compound, symmetry, system, functional, result
Sb2Te3, R-3m, +3% uniaxial strain along [11-20], PBE+D3(BJ), lowest optical phonon frequency at Γ (imaginary shown as negative) 51.98 cm⁻¹
Pb2SbPO6, Pmm2, -, PBE, calculated smallest direct gap 0.885 eV